Simulation summary

a regular As–As bond with a single additional S atom, near the Al2O3/As-terminated In0.5Ga0.5As(001) interface (1.2 Å into the In0.5Ga0.5As from interface 1, the upper As-terminated (001) face of In0.5Ga0.5As against Al2O3) was studied in TASK (remark: one site in one model; a metastable level in HSE06; the same calculation in HSE06 missed its lab check), where its -1/-2 CTL relative to the In0.5Ga0.5As VBM equals 0.47 eV. an In vacancy near the interface of pseudomorphic In0.5Ga0.5As on InP(001) (5.1 Å into the In0.5Ga0.5As from interface 1, at a site bonded to 4 As) was studied in HISS (remark: one site in one model; a metastable level in HSE06; the defect moves or rebonds away from this site; not converged with the cell's size; the same calculation in HSE06 missed its lab check), where its +2/+1 CTL relative to the In0.5Ga0.5As VBM equals 0.01 eV.